| Compound | System | Functional | Remark | Free-surface segregation energy from a substitutional site in bulk Rh (negative if bound) (solute left where the cleavage finds it) [eV] |
|---|---|---|---|---|
| Si at the fcc Rh Σ5 (310)[001] symmetric tilt GB | one solute atom per 0.91 nm² | DFT (r2SCAN) | not checked against measurements | -0.40 |